Q: What does BEEF-vdW give for La4Co3IrGe4 (I-42m) (remark: doubtful: it includes the strain energy of another functional's geometry)?
A: The mixing energy relative to LaCoGe and LaIrGe in the P4/nmm structure is -1.766 meV atom⁻¹.

Q: What does BEEF-vdW give for tetragonal CoGe4Ir3La4 (#121) (remark: doubtful: it includes the strain energy of another functional's geometry)?
A: The mixing energy relative to LaCoGe and LaIrGe in the P4/nmm structure is 0.223 meV atom⁻¹.